Computed values

Sc₂InN₃(100) slab [P4/nmm, tetragonal], 8.0 Å slab by HSE06 => ionization potential (IP) 3.81 eV
Cd₂SnS₂Se(112̄0) slab [P3m1, trigonal], 9.9 Å slab by r2SCAN => ionization potential (IP) 4.78 eV
FeC6Sn2N6 [P-3], sheet, 2 layers by revTPSS => ionization potential (IP) 5.39 eV
calcium pyroselenite(001) slab [C2/c, monoclinic], 10.7 Å slab by PBEsol => ionization potential (IP) 6.60 eV
CaInBr₃(110) slab [Cmcm, orthorhombic], 8.0 Å slab by HLE17 => ionization potential (IP) 7.33 eV
KNa₂VO₄, (100) surface slab, thickness t ≈ 14 Å (ordered-cell indices) by HSE06 => ionization potential (IP) 7.20 eV
ordered InP₀.₅As₀.₅(100) slab [Pca2₁, orthorhombic], 10.9 Å slab by HSE06 => ionization potential (IP) 5.32 eV
BaSrSi [Pnma], (100) surface, 16.8 Å film by PBEsol => ionization potential (IP) 1.78 eV
K₂PtH₄(100) slab [P4₂/mnm, tetragonal], 8.3 Å slab by PBEsol => ionization potential (IP) 4.85 eV
Hf2N2Se [Immm], (100) surface, 3.6 Å film by r2SCAN => ionization potential (IP) 5.26 eV
MgZnO2 [Pmmn], (100) surface, 9.0 Å film by PBEsol => ionization potential (IP) 4.89 eV
MgPb₂Se₃(101̄0) slab [P3̄m1, trigonal], 7.2 Å slab by SG4 => ionization potential (IP) 4.69 eV